{"formula": "Ti3AlC", "sg": "Pm-3m", "case": "biaxially strained by -1.5% in the (001) plane", "xc": "PBEsol", "ρ_0λ along c [10⁻¹⁶ Ω m²]": 14.17, "strain energy E_s [meV per atom]": 8.080, "mean in-plane stress σ_∥ (positive = tensile) [GPa]": -6.264}
{"formula": "rock-salt TiC", "sg": "Fm-3m", "case": "+0.8% biaxial strain in the (001) plane", "xc": "r²SCAN", "ρ_0λ along c [10⁻¹⁶ Ω m²]": 23.75, "strain energy E_s [meV per atom]": 2.316, "mean in-plane stress σ_∥ (positive = tensile) [GPa]": 4.529}
{"formula": "HfWTiC3", "sg": "P3m1", "case": "on the lattice of HfWVC3", "xc": "PBEsol", "ρ_0λ along c [10⁻¹⁶ Ω m²]": 14.94}
{"formula": "AlB2-type HfB2", "sg": "P6/mmm", "xc": "PBE", "ρ_0λ along c [10⁻¹⁶ Ω m²]": 22.66}
{"formula": "Au2InSn", "sg": "P-6m2", "xc": "PBEsol", "ρ_0λ along c [10⁻¹⁶ Ω m²]": 14.41, "Poisson's ratio from the Hill-averaged bulk and shear moduli": 0.386, "longitudinal sound velocity v_l (polycrystalline) [km s⁻¹]": 3.203, "polycrystalline shear wave velocity [km s⁻¹]": 1.379, "θ_D from elastic constants [K]": 165.4}
{"formula": "α-tantalum hemicarbide", "case": "under 9 GPa", "xc": "r²SCAN", "ρ_0λ along c [10⁻¹⁶ Ω m²]": 19.21}
{"formula": "LaRh3B2", "sg": "P6/mmm", "xc": "PBEsol", "ρ_0λ along c [10⁻¹⁶ Ω m²]": 5.094}
{"formula": "beryllium", "sg": "P6_3/mmc", "xc": "r²SCAN", "ρ_0λ along c [10⁻¹⁶ Ω m²]": 23.21}
{"formula": "LaRh2Si2", "sg": "I4/mmm", "case": "constrained to the LaCu2Si2 lattice", "xc": "PBEsol", "ρ_0λ along c [10⁻¹⁶ Ω m²]": 11.96}
{"formula": "hexagonal close-packed zinc", "xc": "PBE+D3", "ρ_0λ along c [10⁻¹⁶ Ω m²]": 7.333}
{"formula": "LuRu2Si2", "sg": "I4/mmm", "xc": "PBEsol", "ρ_0λ along c [10⁻¹⁶ Ω m²]": 9.507}
{"formula": "CdZn2Sb2", "sg": "P-3m1", "xc": "PBEsol", "ρ_0λ along c [10⁻¹⁶ Ω m²]": 24.20}